Calculated properties

| Crystal | Symmetry | Method | Result |
|---|---|---|---|
| In5Al2As4P3 | R3m | SevenNet-l3i5 (machine-learned potential) | isotropic shear modulus μ (Hill approximation) 28.77 GPa; VRH Young's modulus 73.90 GPa; C11 100.4 GPa; C12 37.65 GPa; C13 32.93 GPa; C33 106.4 GPa |
| MgPb4TeS3Se | Cm | PET-OMAD-S (machine-learned potential) | isotropic shear modulus μ (Hill approximation) 22.34 GPa; VRH Young's modulus 57.75 GPa; highest Γ-point phonon frequency of the simulation cell 218.4 cm-1; E_mix (ref. MgPb4S4Se and MgPb4Te4Se, both C2/m) 22.16 meV per atom; polycrystalline Poisson's ratio ν (Hill average) 0.292; longitudinal acoustic velocity (polycrystalline average) 3.223 km/s |
| ordered TiSi0.5Ge0.5O4 | I-4m2, No. 119 | SevenNet-0 (machine-learned potential) | isotropic shear modulus μ (Hill approximation) 65.05 GPa; VRH Young's modulus 178.2 GPa; C11 339.9 GPa; C12 162.7 GPa; C13 156.3 GPa; C33 425.8 GPa |
| CdSn4S5 | I4 | DFT-PBEsol | isotropic shear modulus μ (Hill approximation) 24.36 GPa; VRH Young's modulus 63.82 GPa; C11 119.0 GPa; C12 41.76 GPa; C13 16.29 GPa; C33 119.5 GPa |